Computed values

PET-OMAD-S (machine-learned potential) gives Te replacing P (Te_P) (site 3 of 7) in Ga6Al2NP7 [R3m] (1 in 21) a substitution energy of 0.56 eV.
DFT (LDA) predicts that Zn replacing Al (Zn_Al) in Ba2WAlO6 [Fm-3m] (1 in 4) (remark: doubtful: it includes the strain energy of another functional's geometry) has a substitution energy of 2.66 eV.
optB88-vdW gives Ta replacing Hf (Ta_Hf) in Hf4InSn [P4/mcc] (1 in 16) (remark: doubtful: it includes the strain energy of another functional's geometry) a substitution energy of 0.69 eV.
hybrid DFT (HSE06) gives Sc replacing Ti (Sc_Ti) (site 2 of 2) in Ti8GaC4 [C2/m] (1 in 16) (remark: doubtful: it includes the strain energy of another functional's geometry) a substitution energy of 0.36 eV.
MACE-MPA-0 (machine-learned potential) predicts that Ag substituting for Zn (site 3 of 3) in Ca2Zn4AlGe3 [P-4m2] (1 in 16) has a substitution energy of 0.04 eV.
hybrid DFT (HSE06) gives In replacing Y (In_Y) in YZrN2 [P4/mmm] (1 in 8) a substitution energy of 4.69 eV.
DFT (r2SCAN) gives Mn replacing Cr (Mn_Cr) in YCr2O6 [P-31m] (1 in 6) (remark: doubtful) a substitution energy of 0.32 eV.
DFT (LDA) gives vanadium replacing Ta (site 2 of 2) in Ta2W3S8Se2 [P1] (1 in 4) (remark: doubtful: it includes the strain energy of another functional's geometry) a substitution energy of 0.52 eV.
DFT-PBEsol predicts that Li substituting for Ag in Pd5Au2Ag [Pbam] (1 in 4) has a substitution energy of -1.00 eV.
SevenNet-l3i5 (machine-learned potential) predicts that Ag replacing Zn (Ag_Zn) in CaRhZn [C2/m] (1 in 12) has a substitution energy of 0.61 eV.
MACE-MPA-0 (machine-learned potential) predicts that C replacing N (C_N) in hafnium(III) nitride (HfN) [P6_3/mmc] (1 in 24) has a substitution energy of 1.50 eV.
DFT-PBEsol gives Pd substituting for Cu (site 1 of 2) in Cu3PSe4 [Pmn21] (1 in 12) a substitution energy of 0.42 eV.
SCAN gives Hg replacing Ga (Hg_Ga) in MgGa2SnAs4 [I-42m] (1 in 10) (remark: doubtful: it includes the strain energy of another functional's geometry) a substitution energy of 1.41 eV.
DFT (r2SCAN) gives Ag substituting for Ge in PdNiGe [P4/nmm] (1 in 8) a substitution energy of 2.03 eV.
MACE-MPA-0 (machine-learned potential) predicts that Rh substituting for Co (6-fold site) in YCo4Al [P-6m2] (1 in 24) has a substitution energy of -0.35 eV.
DFT-PBEsol predicts that Al replacing In (Al_In) (4-fold site) in brownmillerite barium indium oxide (1 in 8) has a substitution energy of -3.80 eV.
hybrid DFT (HSE06) gives Mg replacing Bi (Mg_Bi) (site 1 of 2) in Sr2Bi2O5 [P2_1/m] (1 in 8) (remark: doubtful: it includes the strain energy of another functional's geometry) a substitution energy of -0.13 eV.
PET-OMAD-S (machine-learned potential) gives vanadium replacing As in Cu3AsS4 [P-43m] (1 in 4) a substitution energy of -2.33 eV.
PET-OMat-S (machine-learned potential) gives Ru substituting for Cr in TaCr2 [Fd-3m] (1 in 16) a substitution energy of 0.07 eV.
BEEF-vdW gives Cu replacing Ni (Cu_Ni) (next to 8 Ni and 4 V) in V4Ni5 [I4/mmm] (1 in 15) (remark: doubtful: it includes the strain energy of another functional's geometry) a substitution energy of 0.45 eV.
SCAN+rVV10 predicts that O replacing N (O_N) (site 3 of 3) in Ga2NAs [Pm] (1 in 6) (remark: doubtful: it includes the strain energy of another functional's geometry) has a substitution energy of -2.67 eV.
r²SCAN+rVV10 predicts that Nb replacing Cd (Nb_Cd) in Cu2CdSiS4 [Pmn2_1] (1 in 4) has a substitution energy of 1.70 eV.
DFT (r2SCAN) gives Cu replacing Fe (Cu_Fe) (site 2 of 2) in Mn3Fe4 [R3] (1 in 20) (remark: doubtful: the cells may differ in a second way, such as a distortion that only some of them made, so their differences needn't come from the stated change) a substitution energy of -4.72 eV.
hybrid DFT (HSE06) predicts that Mg replacing Au (Mg_Au) in Au2ZnAt4 [P-42m] (1 in 8) (remark: doubtful: it includes the strain energy of another functional's geometry) has a substitution energy of -0.85 eV.
PET-OMat-S+D3(BJ) (machine-learned potential) predicts that I substituting for Se (site 3 of 5) in Hf3Ti2Se10 [P-3m1] (1 in 30) has a substitution energy of 0.17 eV.
SevenNet-0 (machine-learned potential) gives Hf substituting for Sc in Sc4TiAl3 [P4/mmm] (1 in 16) (remark: doubtful: it relaxed to a cell whose proportions differ from the given one's by over 8%) a substitution energy of -0.16 eV.
SCAN+rVV10 predicts that Pb replacing In (Pb_In) in Mg5ZnIn2 [C2/m] (1 in 8) (remark: doubtful: it includes the strain energy of another functional's geometry) has a substitution energy of 0.22 eV.
r²SCAN+rVV10 predicts that Se replacing S (Se_S) in PdPt3S4 [P4_2/m] (1 in 16) has a substitution energy of 0.50 eV.
r²SCAN+rVV10 predicts that Al replacing Cd (Al_Cd) (next to 4 S) in Pb3Cd3S4Se2 [Cm] (1 in 9) has a substitution energy of -0.61 eV.
vdW-DF3-opt1 gives Pt replacing Pd (Pt_Pd) (10-fold site) in Pd2GeSi [P4mm] (1 in 16) (remark: doubtful: it includes the strain energy of another functional's geometry) a substitution energy of -0.07 eV.
PET-OMat-S (machine-learned potential) predicts that Si replacing P (Si_P) in lacroixite (NaAlPO4F) (1 in 4) has a substitution energy of 1.03 eV.
DFT (r2SCAN) gives Hg replacing Ag (Hg_Ag) in KAgF6 [R-3m] (1 in 4) (remark: doubtful: two programs disagree under PBEsol) a substitution energy of 1.16 eV.